Computed values

## C18H20CuN4O6 (P-1)
r²SCAN+rVV10 and HSE06 results
highest polar longitudinal frequency: 3211 cm-1

## lithium osmium hydride Li4OsH6 (R-3c)
DFT (r2SCAN) results
highest polar longitudinal frequency: 1710 cm-1